Calculated properties

When the initial uptake of bis(ethylbenzene)molybdenum with no inhibitor on bare cubic TaN(100), distorted versus amorphous SiO2 with 4.1 OH per nm² (gas-phase precursor at a pressure of 10 Pa) is calculated with transition-state theory on optB88-vdW//r2SCAN+rVV10 (no better than guessing on published processes) (remark: r2SCAN+rVV10 missed its lab check on sticking probabilities; first steps on ideal surfaces, not a film's selectivity; one patch of a glass that a learned potential made; the limits are for a further step that takes 1 s or no time; the slab has a lower form; this approach missed its lab check on selectivity; uptake on SiO2 is rough; uptake on TaN(100) may be too high), the lower bound on log10 of the TaN(100):SiO2 uptake-rate ratio at 150 °C is 0.0, the lower bound on log10 of the TaN(100):SiO2 uptake-rate ratio at 250 °C is 2.0, the lower bound on log10 of the TaN(100):SiO2 uptake-rate ratio at 350 °C is 2.6, the upper end of the estimated range of log10 of the TaN(100)-to-SiO2 uptake rate ratio at 150 °C is 3.2, the upper end of the estimated range of log10 of the TaN(100)-to-SiO2 uptake rate ratio at 250 °C is 6.3 and the upper end of the estimated range of log10 of the TaN(100)-to-SiO2 uptake rate ratio at 350 °C is 8.4.